{"formula": "a-Al2O3 (7.2 OH/nm²)", "case": "reaction O-H* + Mo(NtBu)2(NMe2)2 → O-Mo(NtBu)2(NMe2)* + HNMe2 (Mo(NtBu)2(NMe2)2 = bis(tert-butylimido)bis(dimethylamido)molybdenum) at a full inhibitor layer of acetylacetone (enol) (bound by Hacac + OH* → C5H7O2* + H2O; 3.6 per nm²), 1.11 nm² cell, gas at 10 Pa", "xc": "transition-state theory on optB88-vdW//r2SCAN+rVV10", "remark": "not checked against measurements; a surface atom is drawn up, over an unknown barrier; an unconfirmed saddle; one patch of a glass that a learned potential made; the slab has a lower form; with estimated vibrations", "decadic logarithm of the reverse reaction rate constant, k in s⁻¹, at 250 °C": 9.4, "log10 of the reactive uptake coefficient at 250 °C": -13.3}
{"formula": "3-cation-layer free-standing (10-10) slab of hexagonal wurtzite GaN (P63mc)", "case": "bare", "xc": "r2SCAN+rVV10", "remark": "not checked against measurements", "average surface M–N_3c bond length [Å]": 1.86, "mean Bader charge qB of μ_3-N at the surface [e]": -1.54, "average surface M–N_4c bond length [Å]": 1.94, "mean Bader charge qB of μ_4-N at the surface [e]": -1.59}
{"formula": "methylated amorphous SiO2 (a model of SiOCH), with 2.8 Si-CH3 and 1.4 OH per nm²", "case": "reaction O-H* + AlCl3 → O-AlCl2* + HCl at a full inhibitor layer of (dimethylamino)trimethylsilane (bound by SiMe3(NMe2) + H* → SiC3H9* + C2H7N; 0.7 per nm²), 1.45 nm² cell", "xc": "rev-vdW-DF2//r2SCAN+rVV10", "remark": "not checked against measurements; from a constrained structure, not a true saddle; one patch of a glass that a learned potential made; the slab may have a lower form", "ΔETS (vs. separated reactants) [eV]": 0.70, "ΔE‡ (from the adsorbed state) [eV]": 1.74, "ΔE‡ shift of the TS level by the inhibitor (inhibited − uninhibited, best site on each) [eV]": 1.27}
{"formula": "the gas-phase dissociative ionization e⁻ + SnMe3(vinyl) → SnMe2(vinyl)⁺ + CH3 + 2 e⁻", "xc": "PBE0-D3(BJ)//ωB97X-D3(BJ)", "remark": "not checked against measurements", "0 K thermochemical limit for the reaction [eV]": 9.11}
{"formula": "zircon-type hafnium silicate", "case": "missing silicon atom, charge 0, spin 1, about C1 symmetry, nucleus: O with 1 Si at 1.63 Å and 2 Hf at 2.15 to 2.23 Å, 3.28 Å from the atom with the most spin", "xc": "r2SCAN on HSE06 geometries", "remark": "a lower, rearranged state exists; the state is in doubt; in a test radical the isotropic part was over 25% off the all-electron value", "isotropic hyperfine parameter a for ¹⁷O [MHz]": -2.17, "anisotropic ¹⁷O hyperfine coupling constant b (A∥ = a + 2b) [MHz]": -1.64}
{"formula": "bare TiN(100) slab", "case": "WCl5 adsorbed on a full inhibitor layer of butanethiol (bound by BuSH → C4H9S* + ½ H2; 5.6 per nm²), less one molecule per cell,, 1.78 nm² cell", "xc": "r2SCAN+rVV10", "remark": "its electronic state is in doubt; the reference layer relaxed to a lower form", "smallest separation between an Cl atom of the molecule and an H atom of an inhibitor [Å]": 2.83, "precursor W height above the top non-hydrogen atom of the undisturbed layer [Å]": 2.3, "adsorbate net charge from Bader analysis [e]": -0.38}
{"formula": "O vacancy with added 2 H near the interface of orthorhombic Hf0.5Zr0.5O2(100) on amorphous SiO2", "case": "0.3 Å into the orthorhombic Hf0.5Zr0.5O2 from interface 1", "xc": "HISS", "remark": "one site in one model; the passivant doesn't stay bonded at the defect; the same calculation in HSE06 missed its lab check", "Et − EV (+4/+2, o-Hf0.5Zr0.5O2) [eV]": 3.41}
{"formula": "SiCl(CH3)3* → Si(CH3)3* + Cl* on Ru(0001)", "xc": "rev-vdW-DF2", "remark": "this method missed its lab check", "energy barrier for the surface reaction from the adsorbed initial state [eV]": 0.54, "transition-state energy relative to the gas-phase reactant [eV]": -0.16}
{"formula": "amorphous In-Ga-Zn-O (In:Ga:Zn = 3:1:1)", "case": "O atom (bonded to 1 In, 2 Ga and 1 Zn; 3.29 Å from the defect) at interstitial H (charge +1; as a hydroxyl; nearest metals In at 2.5 Å, Ga at 2.6 Å, In at 2.7 Å, In at 2.7 Å and In at 2.8 Å)", "xc": "LAK on r2SCAN geometries", "remark": "such values missed their lab check; a learned potential made the glass; the sign means little, as η is near 1", "oxygen-17 quadrupolar coupling C_Q [MHz]": 1.55}
{"formula": "amorphous In-Ga-Zn oxide (In:Ga:Zn = 1:1:4)", "case": "Zn atom (bonded to 5 O at 1.97 to 2.36 Å), defect-free, quenched sample 4", "xc": "LAK on r2SCAN geometries", "remark": "such values missed their lab check; a learned potential made the glass", "⁶⁷Zn C_Q [MHz]": 27.3}
{"formula": "In segregated at the Σ5 (210)[001] symmetric tilt grain boundary in fcc Cu", "case": "one solute atom per 0.86 nm²", "xc": "DFT (PBEsol)", "remark": "the same calculation in r2SCAN missed its lab check", "segregation energy at the most stable site, relative to a substitutional site in bulk Cu (negative = favorable segregation) [eV]": -0.85}
{"formula": "a-HfO2 (6.7 OH/nm²)", "case": "methoxo(methyl)bis(methylcyclopentadienyl)hafnium adsorbed on a full inhibitor layer of bis(dimethylamino)dimethylsilane (bound by SiMe2(NMe2)2 + H* → SiC4H12N* + C2H7N; 1.7 per nm²), less one molecule per cell,, 1.19 nm² cell, gas at 10 Pa", "xc": "transition-state theory on ωB97M-V//r2SCAN+rVV10", "remark": "not checked against measurements; one patch of a glass that a learned potential made; with estimated vibrations", "log₁₀ of the equilibrium fractional surface coverage of the undissociated molecule at 250 °C, reactions excluded": -0.9}
{"formula": "slab model of the antipolar orthorhombic Pbca ZrO2 (100) surface (free-standing, 6 cation layers)", "case": "indexed on a 10.1 × 5.3 × 5.1 Å cell, with 2 H2O taken up on each face per 27 Å² cell", "xc": "r2SCAN+rVV10", "remark": "not checked against measurements", "effective coordination number in cation layer 1 from the surface, averaged over both faces": 6.7, "effective coordination number in cation layer 2 from the surface, averaged over both faces": 6.8, "effective coordination number in cation layer 3 from the surface, averaged over both faces": 6.8}
{"formula": "the reaction CCCHCHCCHO* → CCCHCHCCO* + H* on Mo(111)", "xc": "rev-vdW-DF2", "remark": "this method missed its lab check", "energy barrier for the surface reaction from the adsorbed initial state [eV]": 0.33}
{"formula": "Cl-covered GaAs(110) at a coverage of 8.9 Cl atoms/nm², starting from the clean surface", "case": "removal of one surface atom as GaCl3(g), 1.35 nm² cell", "xc": "r2SCAN+rVV10", "remark": "not checked against measurements; a rebuilt layer, which a real surface needn't reach; an upper bound", "removal energy at the easiest site found, with any ligands taken from the surface [eV]": 0.89}
{"formula": "rutile tin dioxide", "sg": "P4_2/mnm", "case": "titanium in an interstitial position, with the pure elements as reservoirs", "xc": "r2SCAN with HSE06 band edges", "remark": "a lower state may be missing; an unsure finite-size correction; not checked against measurements", "formation energy for EF in the middle of the band gap [eV]": -4.73, "q minimizing the formation energy E_f(q) at EF = Eg/2 above the VBM [e]": 4}
{"formula": "the reaction Rh(acac)(CO)* → Rh(acac)* + CO* on Si-terminated MnP-type RhSi(011) (axes b < a < c)", "case": "acac: acetylacetonate", "xc": "harmonic transition-state theory on optB88-vdW//rev-vdW-DF2", "remark": "the same calculation in rev-vdW-DF2 missed its lab check on barriers", "decadic logarithm of the forward rate coefficient in s⁻¹ at 200 °C": 2.1, "decadic logarithm of the forward rate coefficient in s⁻¹ at 300 °C": 3.9, "decadic logarithm of the forward rate coefficient in s⁻¹ at 400 °C": 5.1, "log10 kb (s⁻¹ per site, unit coverages) at 300 °C": 5.4}
{"formula": "bare Si(100) slab with p(2×2) dimer buckling", "case": "intact adsorbed TaF5, coverage 0.85 per nm²", "xc": "r2SCAN on r2SCAN+rVV10 geometries", "remark": "partly dissociated, with a bond stretched by over 18%", "ΔE_vac relative to the adsorbate-free surface [eV]": 0.13}
{"formula": "amorphous SiBCN network in which 8% of the atoms are hydrogen (simulation cell Si28B24N54C8H10)", "case": "reaction B-C + HF → B-F + H-C of one molecule with one B-C bond, at one 1.64 Å bond picked for a low product, with the attacked B bonded to 1 N and 2 C, and the leaving C to 2 B and 2 Si at angles of 91°, 117° and 121° to the bond", "xc": "PBE0-D3(BJ) on r2SCAN+rVV10 geometries", "remark": "the glass is a bond-switching model; this glass's gap and easiest reactions may be those of defects; the molecule splits at another bond first", "calculated Γ-point electronic gap of the cell in the reaction's final state [eV]": 3.76}
{"formula": "gaseous SiF2(OSiH3)", "case": "name: difluoro(siloxo)silicon", "xc": "ωB97M-V//ωB97X-D3(BJ)", "remark": "not checked against measurements", "first vertical ionization energy [eV]": 9.47, "adiabatic ionization energy [eV]": 7.75, "vertical electron affinity [eV]": 1.45, "electron affinity E(optimized neutral) − E(optimized anion) [eV]": 2.40, "anion vertical detachment energy [eV]": 3.34}
{"formula": "bare Co(0001)", "case": "surface Co atom (bonded to 9 Co; level with the surface's top heavy atom; one of 16 alike)", "xc": "PBEsol ΔSCF on r2SCAN+rVV10 geometries", "remark": "its calibration, in a metal, may not carry over; about the mean of a spin-split line", "Co 2p3/2 core-electron binding energy (CEBE) from EF on a scale anchored to one measured line [eV]": 778.17}
{"formula": "reaction of Rh(CH2CHCH2)(CO)2 with HCl to form RhCl(CO)2 and CH3CHCH2 in the gas phase", "xc": "r2SCAN-D4//ωB97X-D3(BJ)", "remark": "the same calculation in ωB97M-V missed its lab check on transition metals' reaction enthalpies", "enthalpy change of the reaction at 298 K [kJ mol⁻¹]": 29.8}
{"formula": "amorphous oxide of In and Ga in the atomic ratio 1:2", "case": "O atom (bonded to 1 In and 2 Ga; 3.96 Å from the defect) at interstitial H (charge -1; as a hydroxyl; nearest metals Ga at 2.3 Å, Ga at 2.5 Å, In at 2.7 Å, Ga at 2.9 Å and In at 3.1 Å)", "xc": "HSE06 on r2SCAN geometries", "remark": "such values missed their lab check; a learned potential made the glass; metals trap two of the electrons, and in HSE06 such forms are almost never as stable as charge +1", "oxygen-17 quadrupolar coupling C_Q [MHz]": 5.73}
{"formula": "second intermediate in the aqueous cleavage of the Si-O bond of Si(NH2)2(OH)-OSiH3 (a cluster model of silicon oxynitride) by HF with H3O⁺", "case": "3 further explicit waters, etchant at 1 mol/L, its parts already together, associative path; at this point: adduct", "xc": "ωB97M-V/SMD//B3LYP-D4", "Si–O(leaving group) Wiberg bond index": 0.71, "net atomic charge of the silicon centre from intrinsic atomic orbitals [e]": 1.91, "IAO charge q(O) of the leaving atom [e]": -1.02, "Si-F WBO (newly formed bond)": 0.59}
{"formula": "polar orthorhombic (Pca21) HfO2 with Bi on 12.5% of the cation sites and compensating vacancies on 3.12% of the O sites", "case": "stress-free, one quasi-random Hf28Bi4O62 cell, uniform polarization reversal with the polar and spacer layers swapping roles", "xc": "DFT-LDA", "remark": "not checked against measurements", "energy barrier to polarisation reversal, ΔEb [meV per formula unit]": 36.7, "energy of the switched state relative to the initial state, with the dopant sites unchanged [meV per formula unit]": 21.7, "Ps along c (ΔP/2) [μC/cm2]": 44.6}
{"formula": "CH3C(CH3)N adsorbed on W(110)", "xc": "rev-vdW-DF2", "remark": "this method missed its lab check", "energy of formation from CH4(g), NH3(g) and H2(g) [eV]": 0.53}
{"formula": "TaNiGe", "sg": "Pnma", "case": "r2SCAN structure, axes b < a < c", "xc": "r2SCAN + spin-orbit coupling", "average carrier speed at the Fermi level [×10⁵ m/s]": 3.17}
{"formula": "aqueous [HfCl4(H2O)2]", "case": "octahedral, singlet", "xc": "ωB97M-V/SMD//B3LYP-D4 with no outer waters", "ε_HOMO [eV]": -10.692, "ε_LUMO (orbital may be diffuse) [eV]": 0.443, "implicit-solvent free energy of solvation [kJ mol⁻¹]": -115.3, "electric dipole moment [D]": 11.68}
{"formula": "Si dangling bond (backed by two Si and one O) with added F near the interface of La-doped HfO2/SiO2 on Si(001)", "case": "0.5 Å into the Si from interface 1, the upper (001) face of Si against SiO2", "xc": "HSE06 hybrid DFT", "remark": "one site in one model", "total spin moment in charge state 0 [μ_B]": 0.00, "d(F–Si), shortest bond of the F atom, q = 0 [Å]": 1.596, "q_IAO(F), charge state 0 [e]": -0.54}
{"formula": "amorphous oxide of In and Ga in the atomic ratio 3:1", "case": "In atom (bonded to 6 O at 2.03 to 2.36 Å), defect-free, quenched sample 3", "xc": "LAK on r2SCAN geometries", "remark": "such values missed their lab check, which had only other elements; a learned potential made the glass", "indium-115 quadrupolar coupling C_Q [MHz]": -366}
{"formula": "pseudomorphic Os/ZrN(100) with a clean substrate surface", "case": "2 monolayers", "xc": "r2SCAN+rVV10", "E_vac − EF [eV]": 5.07, "minimum first-layer–substrate N distance [Å]": 2.09, "net Bader charge per atom of the first layer [e]": -0.08, "magnitude of the Hirshfeld spin population N↑ − N↓ per atom in the top layer [μ_B]": 0.10, "d-band center of the top layer relative to the Fermi level [eV]": -1.68}
{"formula": "dissociation of NbOF into NbF and O in the gas phase", "xc": "ωB97M-V//ωB97X-D3(BJ)", "remark": "not checked against measurements", "BDE(0 K) [eV]": 7.35}